Computed values

- Y3Ag2Al (space group P-3m1), (10-10) surface, 8.7 Å film: PBEsol average DOS within approximately ±0.2 eV of the Fermi level 0.853 states/eV per atom
- Cu<sub>5</sub>Ni<sub>4</sub> (1 0 1) (space group I4/mmm, #139), d<sub>slab</sub> = 9.5 Å: HSE06 (remark: doubtful: the cells may be in different spin or electronic states, so their differences needn't come from the stated change) average DOS within approximately ±0.2 eV of the Fermi level 0.237 states/eV per atom, degree of spin polarisation around E<sub>F</sub> 6.21 %, largest local magnetic moment (spin contribution) 0.939 Bohr magnetons